First-principles data

At the r2SCAN level, a (10-10) slab of hexagonal ThMn3Al2 in P6/mmm, #191 shows a r2SCAN molecular adsorption energy of N2 of -2.68 eV.
At the HSE06 level, stannite-type Cu2CdGeTe4 shows a V/N of 29 A^3/atom.
At the r2SCAN level, a (111) slab of L12 YIn3 (remark: on (111), next to In and Y) shows a kinetic barrier to dissociation of surface-bound H2 with the r2SCAN meta-GGA of 0.75 eV, a r2SCAN E_act for surface dissociation of H2 (gas-phase initial state) of 0.493 eV and an energy of the H2 dissociation transition state with the r2SCAN functional of 0.49 eV.
At the r2SCAN+rVV10 level, tetragonal CuHg2GaTe4 in I-42m, #121 shows a V/N of 31 A^3/atom.
According to PBEsol, triclinic Zr15N16 in P-1, #2 has a B0 of 253 GPa.
At the r2SCAN level, hexagonal Ca3AsP2 in P-62m, #189 shows an ε_elec from r2SCAN of 7.65.
At the r2SCAN level, orthorhombic GdRu2B2 in Fddd, #70 shows a V/N of 14 A^3/atom.
At the r2SCAN level, a (112) slab of tetragonal Zr15WO32 in I-42m, #121 shows a specific surface energy of 1.3 J/m2.
According to G0W0@r2SCAN (with r2SCAN's spin-orbit coupling added), monoclinic AgGaTeS in Cc, #9 has a calculated lowest direct G₀W₀ quasiparticle gap including SOC of 1.65 eV and a calculated energy difference between the lowest direct and fundamental quasiparticle gaps (G₀W₀ including spin–orbit coupling) of 0.00 eV.
At the r2SCAN level, monoclinic NbPO4 in C2/c, #15 shows a V/N of 11 A^3/atom.
According to r2SCAN, tetragonal Ag4TeSe5 in I4/m, #87 has a lowest antisite pair formation energy of 0.35 eV.
According to r2SCAN+rVV10, a (11-20) slab of trigonal Mg2CdTeSe2 in P3m1, #156 has a specific surface energy of 0.5 J/m2.
According to r2SCAN, against HSE06's band edges, Hf on Pa's site in Li3PaS4 in P2/c has a donor level below the CBM of 1.83 eV, an acceptor ionisation energy (EA − EV) of 0.94 eV, a defect PL peak position of 1.28 eV and a classical capture barrier of 0.47 eV.
At the r2SCAN level, triclinic Zr48GeSi15 in P1, #1 shows a formation energy from the elements of -0.6 eV per atom.
According to r2SCAN, hexagonal V2GeN in P6_3/mmc, #194 has a maximum local magnetic moment of 1.00 Bohr magnetons, a magnetisation μ0M of 0.00 T, a magnitude of the spin polarization at the Fermi level of 0.00 % and an energy of the lowest non-ferromagnetic order relative to the ferromagnetic state of -45 meV per magnetic atom.
At the r2SCAN+rVV10 level, triclinic In7IrSe20 in P1, #1 shows a magnetic moment of 0.0 Bohr magnetons per atom.